Calculated properties

Within DFT-LDA, orthorhombic Pd2NiCoSi8 in Pmmm (remark: doubtful: it includes the strain energy of another functional's geometry) is found to have an enthalpy of mixing ΔH_mix from the Pmmm end members CoNi3Si8 and CoPd3Si8 of 11.38 meV per atom.